| Crystal | Case | Method | Remark | Initial-state energy vs. neutral site plus a gas-phase H atom [eV] |
|---|---|---|---|---|
| vacant O site near the interface of SiO<sub>2</sub> on both polar faces of GaN | 3.0 Å into the amorphous SiO2 from interface 1, the Ga face, (0001), of GaN against SiO2, total charge 0, reaction: among the atoms of Si-Si + a free H atom, a step that breaks Ga-O and forms Si-H | r2SCAN+rVV10 | one path at one site in one model; the start was held apart, and is no minimum; not checked against measurements | -1.31 |